| Formula | System | Method | Remark | Result |
|---|---|---|---|---|
| an isolated pair of neutral Nb and Sb atoms | lowest electronic state found, the interaction energy over the bare nuclei's repulsion | scalar-relativistic r2SCAN | not checked against measurements | screening function (2.4 Å apart) -0.000190 |
| aqueous complexation reaction [Pd(H₂O)₄]2+ + C₃H₄N₂ = [Pd(C₃H₄N₂)(H₂O)₃]2+ + H₂O | ligand, in any protonation state: imidazole | ωB97M-V/SMD//B3LYP-D4 with 12 explicit outer waters | this method missed its lab check; the method's mean absolute error on like measurements is 1.8 log units; a structure keeps a stray imaginary mode | log10 of the binding constant at 25 °C 11.6; standard Gibbs energy of reaction at 25 °C -66.5 kJ/mol |
| Pt(MeCp)Me3 adsorbed on 4H-SiC(0001), with one OH on each top Si atom | coverage 1.02 per nm², intact | rev-vdW-DF2//r2SCAN+rVV10 | not checked against measurements; an idealized termination | adsorption energy (negative if bound) -0.53 eV |
| hcp Ti(0001) / L12 Al3Sc(111) junction | listed from the bottom up, matched at 4:1 surface cells, strained by up to 0.8%, close-packed rows parallel | RPBE | the same calculation in r2SCAN missed its lab check; an idealized interface | work of adhesion (between the lower Ti and the upper Al3Sc) 2.94 J/m² |
| bond scission of adsorbed CH₂C(CH₂)N that gives CH₂CN* and CH₂* on the Si-terminated (111) surface of NiSi₂ | - | rev-vdW-DF2 | not checked against measurements | reaction energy (each species adsorbed separately) 1.21 eV |
| Si-I | substitutional N dopant next to a substitutional Al dopant, charge 0, atom: Al with 1 N at 2.12 Å and 3 Si at 2.47 Å, part of the defect | r2SCAN ΔSCF | such values missed their lab check, which had only other elements; one k-point can split like atoms by about 0.3 eV | core-level Al 2p binding-energy shift (relative to Al on Si's site at charge -1) 1.60 eV; initial-state part of the Al 2p shift (relative to Al on Si's site at charge -1) 1.50 eV; final-state (screening) part of the Al 2p shift (relative to Al on Si's site at charge -1) 0.10 eV |
| aqueous cleavage of the Si-C bond of Si(OH)3-CH=CH2 (a cluster model of a low-k film, as made or after a plasma) by HF2⁻ | 3 further explicit waters, etchant at 1 mol/L, associative path | LC-ωPBE-D3(BJ)/SMD//B3LYP-D4 | this method missed its lab check | Gibbs energy barrier at 25 °C (largest rise from the reactants or any minimum reached first) 129.7 kJ/mol; log10 of the Eyring rate per bond in s⁻¹ (25 °C, 1 mol/L of etchant) -9.9 |
| the reaction RuCl4* → RuCl3* + Cl* on Ru(0001) | - | optB88-vdW//rev-vdW-DF2 | this method puts whole depositions too far uphill | reaction energy (each species adsorbed separately) -0.04 eV |